First-principles data

At the B3LYP-D3(BJ) saddle energies with OrbMol vibrations in transition-state theory and a hole-coating simulation level, BMe2(SMe), 450 °C shows a log10 of the exposure required to coat the hole, in Pa·s of 5.58 and a base-10 logarithm of the coverage fraction on the slower surface of -0.13.